Task: estimate the PET-MAD-S 1.6+D3(BJ) (machine-learned potential) result for silver iodide-IV.
Answer: energy relative to the P63mc structure -2.40 meV/atom

Task: estimate the rev-vdW-DF2 result for NiBNP (P-6m2) (biaxially strained by +1.2% in the (0001) plane).
Answer: lattice constant a 3.186 Å, lattice constant c 6.293 Å, density 3.436 g/cm³, mean distance to the nearest neighbour 1.839 Å, shortest distance from P to its first shell of neighbours 1.839 Å and longest distance from P to its first shell of neighbours 1.839 Å

Task: estimate the HSE06@PBE result for an isolated sheet of zirconium disulfide.
Answer: computed smallest direct gap 2.895 eV

Task: estimate the DFT (PBEsol) result for GaB3N2P2 (Amm2).
Answer: lattice constant a 3.065 Å, lattice constant b 6.117 Å, lattice constant c 8.819 Å, density 3.859 g/cm³ and mean distance to the nearest neighbour 1.769 Å

Task: estimate the PET-MAD-S 1.6 (machine-learned potential) result for cadmium germanium phosphide (R3m).
Answer: formation energy 0.0 eV per atom
As measured, CdGeP2 (I-42d) has a formation enthalpy of -97.2 kJ/mol.

Task: estimate the optB86b-vdW result for ruthenium palladium nickel germanide (RuPd2NiGe4) (Pm) (remark: doubtful: it includes the strain energy of another functional's geometry).
Answer: formation energy -0.3 eV per atom

Task: estimate the DFT-LDA result for WRuP2I2 (P-6m2).
Answer: computed band gap 0.0 eV

Task: estimate the Stillinger-Weber (force field) result for Zn8S5Se3 (P3m1) (+3% biaxial strain in the (0001) plane).
Answer: volume 22 Å³ per atom

Task: estimate the DFT (PBEsol) result for fluorite-type purple plague (lattice parameters set to AuGa2 values).
Answer: elastic Debye temperature 289.9 K
As measured, unstrained AuAl2 (Fm-3m) has a Debye temperature of 192 K (from 197Au recoil-free fraction, Mössbauer recoil-free fraction).

Task: estimate the rigid-ion Morse (force field) result for Ba2SrTi3O9 (Pm) (+0.8% biaxial strain in the (001) plane) (remark: doubtful).
Answer: volume 13 Å³ per atom

Q: What does PET-OMat-S (machine-learned potential) give for an isolated sheet of ordered GaTe0.5Se0.5 (isotropic in-plane strain of -0.5%)?
A: The energy relative to the unstrained cell is 0.416 meV/atom and the mean in-plane stress, positive in tension is -0.391 N/m.

Q: What does DFT (PBE) give for BN (F-43m) (remark: doubtful: it includes the strain energy of another functional's geometry)?
A: The energy relative to the P63/mmc structure is 57.83 meV/atom.

Task: estimate the DFT (PBEsol) result for intermetallic Fe9PtPdNi (Amm2) (-4.5% (100) biaxial strain, out-of-plane dimension fixed).
Answer: magnetic moment 1.4 μB per atom

Q: What does rSCAN give for MnTe (P63/mmc) (+0.75% shear strain between [0001] and [1-100]) (remark: doubtful: the gap is so narrow that the bands may be crossed or inverted)?
A: The computed band gap is 0.1 eV.
Measurements on unstrained MnTe (NiAs type, P63/mmc) find a band gap of 1.27 eV.

Task: estimate the r2SCAN meta-GGA result for ordered Si0.5Ge0.5 (P6_3/mmc).
Answer: volume 18 Å³ per atom

Task: estimate the r2SCAN+D3(BJ) result for NbWS4 (Cm) (+1% biaxial strain in the (100) plane).
Answer: lattice constant a 12.18 Å, lattice constant b 3.286 Å, lattice constant c 5.711 Å, density 5.958 g/cm³, mean distance to the nearest neighbour 2.423 Å and shortest distance from S to its first shell of neighbours 2.410 Å